Calculated properties

With r2SCAN, we obtain for an O atom (bonded to 1 In and 2 Ga; 1.95 Å from the defect) at interstitial H (charge +1; as a hydroxyl; nearest metals Ga at 2.4 Å, In at 2.7 Å, Ga at 3.0 Å, Ga at 3.0 Å and In at 3.1 Å) in amorphous ternary oxide containing indium and gallium in a mole ratio of 1 to 1 (remark: not checked against measurements; a learned potential made the glass; without the cell's charged background, about 0.2 eV higher per unit of positive charge; with the core hole its sign may differ) an O 1s XPS binding energy shift (initial-state approximation) referenced to the mean of all O sites in the defect-free film of 0.36 eV and an initial-state O 1s core-level binding energy shift relative to the same atom in the defect-free structure of 0.26 eV.

With r2SCAN, we obtain for an O atom (bonded to 4 Zn; 2.79 Å from the defect) at an O vacancy (charge 0; the missing O was bonded to 1 In and 3 Zn; nearest metals Zn at 1.6 Å, Zn at 1.7 Å, In at 2.2 Å, Zn at 2.6 Å and Zn at 3.1 Å) in amorphous ternary oxide containing indium and zinc in a mole ratio of 1 to 5 (remark: not checked against measurements; a learned potential made the glass; with the core hole its sign may differ) an O 1s XPS binding energy shift (initial-state approximation) referenced to the mean of all O sites in the defect-free film of 0.44 eV and an initial-state O 1s core-level binding energy shift relative to the same atom in the defect-free structure of 0.06 eV.

Calculations on an O atom (neighbours In at 2.09 Å (which has 5 O), In at 2.11 Å (5 O), In at 2.19 Å (6 O); H at 2.28 Å; 2.28 Å from the defect) at an O vacancy holding two H (charge 0; as two H on metals; the missing O was bonded to 1 In, 1 Ga and 1 Zn; nearest metals Zn at 1.5 Å, Ga at 2.0 Å, In at 2.2 Å, Ga at 2.8 Å and Zn at 3.7 Å) in amorphous 2:1:1 indium-gallium-zinc oxide with r2SCAN (remark: not checked against measurements; a learned potential made the glass; with the core hole its sign may differ) yield an O 1s XPS binding energy shift (initial-state approximation) referenced to the mean of all O sites in the defect-free film of -0.37 eV and an initial-state O 1s core-level binding energy shift relative to the same atom in the defect-free structure of -0.60 eV.

With r2SCAN, we obtain for an O atom (bonded to 2 In, 1 Ga and 1 Zn; 3.47 Å from the defect) at interstitial H (charge -1; as a hydroxyl; nearest metals Zn at 2.2 Å, Zn at 2.3 Å, Ga at 2.4 Å, In at 2.7 Å and In at 3.0 Å) in InGaZnO4 in the amorphous phase (remark: not checked against measurements; a learned potential made the glass; it may ionize in a larger cell; metals trap two of the electrons, and in HSE06 such forms are almost never as stable as charge +1; includes a lasting rearrangement of the glass; without the cell's charged background, about 0.2 eV higher per unit of positive charge; with the core hole its sign may differ) an O 1s XPS binding energy shift (initial-state approximation) referenced to the mean of all O sites in the defect-free film of 0.08 eV and an initial-state O 1s core-level binding energy shift relative to the same atom in the defect-free structure of -0.13 eV.

With r2SCAN, we obtain for an O atom (bonded to 3 In and 1 Ga; 3.40 Å from the defect) at an O vacancy holding one H (charge -1; as H on metal; the missing O was bonded to 1 In, 1 Ga and 2 Zn; nearest metals In at 1.4 Å, In at 2.1 Å, In at 2.1 Å, Zn at 3.0 Å and Ga at 3.4 Å) in amorphous 4:2:3 indium-gallium-zinc oxide (remark: not checked against measurements; a learned potential made the glass; metals trap two of the electrons, and in HSE06 such forms are almost never as stable as charge +1; without the cell's charged background, about 0.2 eV higher per unit of positive charge; with the core hole its sign may differ) an O 1s XPS binding energy shift (initial-state approximation) referenced to the mean of all O sites in the defect-free film of 0.27 eV and an initial-state O 1s core-level binding energy shift relative to the same atom in the defect-free structure of -0.13 eV.

With r2SCAN, we obtain for an O atom (bonded to 1 Ga and 2 Zn; 3.22 Å from the defect) at an O vacancy holding one H (charge -1; as H on metal; the missing O was bonded to 2 Ga and 1 Zn; nearest metals Ga at 1.4 Å, Zn at 1.5 Å, Ga at 2.1 Å, Zn at 3.1 Å and Ga at 3.3 Å) in amorphous ternary oxide containing gallium and zinc in a mole ratio of 2 to 1 (remark: not checked against measurements; a learned potential made the glass; metals trap two of the electrons, and in HSE06 such forms are almost never as stable as charge +1; without the cell's charged background, about 0.2 eV higher per unit of positive charge; with the core hole its sign may differ) an O 1s XPS binding energy shift (initial-state approximation) referenced to the mean of all O sites in the defect-free film of -0.64 eV and an initial-state O 1s core-level binding energy shift relative to the same atom in the defect-free structure of -0.12 eV.

Calculations on an O atom (bonded to 1 Ga and 3 Zn; 3.01 Å from the defect) at interstitial H (charge -1; as H on metal; nearest metals Zn at 1.6 Å, Zn at 1.7 Å, Zn at 2.7 Å, Zn at 3.0 Å and Zn at 3.0 Å) in amorphous 1:3:6 indium-gallium-zinc oxide with r2SCAN (remark: not checked against measurements; a learned potential made the glass; usually not the lowest form at this charge; without the cell's charged background, about 0.2 eV higher per unit of positive charge; with the core hole its sign may differ) yield an O 1s XPS binding energy shift (initial-state approximation) referenced to the mean of all O sites in the defect-free film of 0.17 eV and an initial-state O 1s core-level binding energy shift relative to the same atom in the defect-free structure of 0.02 eV.

With r2SCAN, we obtain for an O atom (of a hydroxyl; neighbours Ga at 1.85 Å (which has 4 O), Ga at 2.16 Å (5 O); H at 0.985 Å; 0.99 Å from the defect) at an O vacancy holding two H (charge +2; as one H on metal and a hydroxyl; the missing O was bonded to 3 Ga; nearest metals Ga at 1.8 Å, Ga at 1.8 Å, Ga at 2.6 Å, Ga at 3.1 Å and Ga at 3.5 Å) in Ga2O3 in the amorphous phase (remark: not checked against measurements; a learned potential made the glass; without the cell's charged background, about 0.2 eV higher per unit of positive charge; with the core hole its sign may differ) an O 1s XPS binding energy shift (initial-state approximation) referenced to the mean of all O sites in the defect-free film of 0.84 eV and an initial-state O 1s core-level binding energy shift relative to the same atom in the defect-free structure of 0.72 eV.

Calculations on an O atom (bonded to 2 Ga and 1 Zn; 3.15 Å from the defect) at an O vacancy holding one H (charge +1; as H on metal; the missing O was bonded to 3 Ga; nearest metals Ga at 1.7 Å, Ga at 2.0 Å, Ga at 2.2 Å, Ga at 3.5 Å and Ga at 3.5 Å) in amorphous In-Ga-Zn oxide (In:Ga:Zn = 1:3:2) with r2SCAN (remark: not checked against measurements; a learned potential made the glass; without the cell's charged background, about 0.2 eV higher per unit of positive charge; with the core hole its sign may differ) yield an O 1s XPS binding energy shift (initial-state approximation) referenced to the mean of all O sites in the defect-free film of -0.10 eV and an initial-state O 1s core-level binding energy shift relative to the same atom in the defect-free structure of 0.12 eV.

Calculations on an O atom (bonded to 2 In and 2 Zn; 3.88 Å from the defect) at interstitial H (charge -1; as a hydroxyl; nearest metals Ga at 2.3 Å, In at 2.5 Å, Ga at 2.6 Å, In at 2.8 Å and Ga at 2.9 Å) in amorphous 1:2:1 indium-gallium-zinc oxide with r2SCAN (remark: not checked against measurements; a learned potential made the glass; it may ionize in a larger cell; metals trap two of the electrons, and in HSE06 such forms are almost never as stable as charge +1; includes a lasting rearrangement of the glass; without the cell's charged background, about 0.2 eV higher per unit of positive charge; with the core hole its sign may differ) yield an O 1s XPS binding energy shift (initial-state approximation) referenced to the mean of all O sites in the defect-free film of -0.01 eV and an initial-state O 1s core-level binding energy shift relative to the same atom in the defect-free structure of -0.33 eV.

Calculations on an O atom (bonded to 3 In and 1 Zn; 3.81 Å from the defect) at an O vacancy (charge 0; the missing O was bonded to 3 In and 1 Ga; nearest metals Ga at 1.6 Å, In at 1.9 Å, In at 2.4 Å, In at 2.4 Å and Ga at 3.5 Å) in amorphous In-Ga-Zn oxide (In:Ga:Zn = 2:1:2) with r2SCAN (remark: not checked against measurements; a learned potential made the glass; with the core hole its sign may differ) yield an O 1s XPS binding energy shift (initial-state approximation) referenced to the mean of all O sites in the defect-free film of 0.13 eV and an initial-state O 1s core-level binding energy shift relative to the same atom in the defect-free structure of -0.02 eV.

Calculations on an O atom (bonded to 1 Ga and 3 Zn; 3.64 Å from the defect) at an O vacancy (charge +2; the missing O was bonded to 1 Ga and 3 Zn; nearest metals Zn at 2.2 Å, Zn at 2.4 Å, Ga at 2.4 Å, Zn at 2.6 Å and Ga at 3.1 Å) in amorphous 1:1:4 indium-gallium-zinc oxide with r2SCAN (remark: not checked against measurements; a learned potential made the glass; without the cell's charged background, about 0.2 eV higher per unit of positive charge; with the core hole its sign may differ) yield an O 1s XPS binding energy shift (initial-state approximation) referenced to the mean of all O sites in the defect-free film of 0.28 eV and an initial-state O 1s core-level binding energy shift relative to the same atom in the defect-free structure of -0.37 eV.

Calculations on an O atom (bonded to 4 In; 3.65 Å from the defect) (the lower in shift of 2 such) at an O vacancy (charge +2; the missing O was bonded to 3 In; nearest metals In at 2.2 Å, In at 2.6 Å, In at 2.7 Å, In at 3.4 Å and In at 3.7 Å) in In2O3 in the amorphous phase with r2SCAN (remark: not checked against measurements; a learned potential made the glass; includes a lasting rearrangement of the glass; without the cell's charged background, about 0.2 eV higher per unit of positive charge; with the core hole its sign may differ) yield an O 1s XPS binding energy shift (initial-state approximation) referenced to the mean of all O sites in the defect-free film of 0.20 eV and an initial-state O 1s core-level binding energy shift relative to the same atom in the defect-free structure of -0.15 eV.

With r2SCAN, we obtain for an O atom (bonded to 4 In; to 3 In without the defect; 3.77 Å from the defect) at interstitial H (charge -1; as a hydroxyl; nearest metals In at 2.5 Å, In at 2.6 Å, In at 2.6 Å, In at 2.7 Å and In at 3.0 Å) in amorphous ternary oxide containing indium and zinc in a mole ratio of 5 to 1 (remark: not checked against measurements; a learned potential made the glass; it may ionize in a larger cell; metals trap two of the electrons, and in HSE06 such forms are almost never as stable as charge +1; includes a lasting rearrangement of the glass; without the cell's charged background, about 0.2 eV higher per unit of positive charge; with the core hole its sign may differ) an O 1s XPS binding energy shift (initial-state approximation) referenced to the mean of all O sites in the defect-free film of 0.16 eV and an initial-state O 1s core-level binding energy shift relative to the same atom in the defect-free structure of 0.48 eV.

Calculations on an O atom (bonded to 3 In and 1 Zn; 2.80 Å from the defect) at interstitial H (charge -1; as H on metal; nearest metals Zn at 1.7 Å, In at 2.0 Å, Zn at 2.7 Å, In at 2.8 Å and In at 3.2 Å) in amorphous ternary oxide containing indium and zinc in a mole ratio of 2 to 1 with r2SCAN (remark: not checked against measurements; a learned potential made the glass; usually not the lowest form at this charge; without the cell's charged background, about 0.2 eV higher per unit of positive charge; with the core hole its sign may differ) yield an O 1s XPS binding energy shift (initial-state approximation) referenced to the mean of all O sites in the defect-free film of 0.25 eV and an initial-state O 1s core-level binding energy shift relative to the same atom in the defect-free structure of -0.02 eV.

Calculations on an O atom (bonded to 3 In and 1 Zn; 2.84 Å from the defect) at an O vacancy holding two H (charge +2; as one H on metal and a hydroxyl; the missing O was bonded to 1 In and 2 Zn; nearest metals Zn at 1.9 Å, In at 2.2 Å, Zn at 2.4 Å, In at 3.1 Å and Zn at 3.6 Å) in amorphous 2:1:3 indium-gallium-zinc oxide with r2SCAN (remark: not checked against measurements; a learned potential made the glass; without the cell's charged background, about 0.2 eV higher per unit of positive charge; with the core hole its sign may differ) yield an O 1s XPS binding energy shift (initial-state approximation) referenced to the mean of all O sites in the defect-free film of 0.43 eV and an initial-state O 1s core-level binding energy shift relative to the same atom in the defect-free structure of 0.43 eV.

With r2SCAN, we obtain for an O atom (bonded to 3 In and 1 Zn; to 3 In and 2 Zn without the defect; 2.66 Å from the defect) at an O vacancy holding one H (charge +1; as H on metal; the missing O was bonded to 3 In and 1 Zn; nearest metals Zn at 2.0 Å, In at 2.1 Å, In at 2.2 Å, In at 2.7 Å and Zn at 2.8 Å) in amorphous ternary oxide containing indium and zinc in a mole ratio of 1 to 3 (remark: not checked against measurements; a learned potential made the glass; without the cell's charged background, about 0.2 eV higher per unit of positive charge; with the core hole its sign may differ) an O 1s XPS binding energy shift (initial-state approximation) referenced to the mean of all O sites in the defect-free film of -0.05 eV and an initial-state O 1s core-level binding energy shift relative to the same atom in the defect-free structure of 0.00 eV.

Calculations on an O atom (bonded to 2 In, 1 Ga and 1 Zn; 3.81 Å from the defect) at interstitial H (charge +1; as a hydroxyl; nearest metals In at 2.4 Å, In at 2.6 Å, In at 2.8 Å, In at 2.9 Å and In at 3.4 Å) in amorphous 3:1:2 indium-gallium-zinc oxide with r2SCAN (remark: not checked against measurements; a learned potential made the glass; without the cell's charged background, about 0.2 eV higher per unit of positive charge; with the core hole its sign may differ) yield an O 1s XPS binding energy shift (initial-state approximation) referenced to the mean of all O sites in the defect-free film of 0.57 eV and an initial-state O 1s core-level binding energy shift relative to the same atom in the defect-free structure of -0.05 eV.

With r2SCAN, we obtain for an O atom (neighbours Ga at 1.84 Å (which has 4 O), Zn at 2.06 Å (5 O), Zn at 2.08 Å (5 O), Zn at 2.15 Å (4 O)) in amorphous In-Ga-Zn oxide (In:Ga:Zn = 1:1:2) (defect-free, quenched sample 3) (remark: not checked against measurements; a learned potential made the glass) an O 1s XPS binding energy shift (initial-state approximation) referenced to the mean of all O sites in the defect-free film of 0.00 eV.

Calculations on an O atom (bonded to 4 In; 3.06 Å from the defect) at an O vacancy (charge +2; the missing O was bonded to 1 In and 2 Ga; nearest metals Ga at 2.0 Å, In at 2.1 Å, Ga at 2.3 Å, Zn at 2.7 Å and In at 3.4 Å) in amorphous 3:1:1 indium-gallium-zinc oxide with r2SCAN (remark: not checked against measurements; a learned potential made the glass; without the cell's charged background, about 0.2 eV higher per unit of positive charge; with the core hole its sign may differ) yield an O 1s XPS binding energy shift (initial-state approximation) referenced to the mean of all O sites in the defect-free film of -0.03 eV and an initial-state O 1s core-level binding energy shift relative to the same atom in the defect-free structure of 0.23 eV.